DFT results

Crystal & Symmetry & Method & net magnetic moment μ [Bohr magnetons per atom] \\
\hline
sodium strontium silver carbide (NaSrAgC4) & Cmcm & r²SCAN & 0.00 \\
Ni2O(CN2) & P-6m2 & r2SCAN+rVV10 & 0.00 \\